| crystal | space group | theory | E(lowest non-altermagnetic order) − E(lowest altermagnetic order) [meV per magnetic atom] | average AM spin splitting [eV] | largest altermagnetic splitting between spin-up and spin-down bands [eV] | current spin polarization along the optimal direction [%] |
|---|---|---|---|---|---|---|
| B2FeNb2 | P4/mbm | r2SCAN | 20.8 | 0.041 | 0.34 | 0.00 |